Simulation summary

W₃MoSe₂S₆ (space group P6̄m2) was studied in r²SCAN+rVV10 shifted to the HSE06 gap, where its n(0) equals 3.42, its electronic contribution to the dielectric constant equals 11.7, its refractive index at 589 nm equals 4.34, its zero-frequency electronic birefringence Δn(0) equals 0.737, its Δn at 589 nm equals 1.685 and its direct absorption onset at α = 1 μm⁻¹ equals 1.97 eV.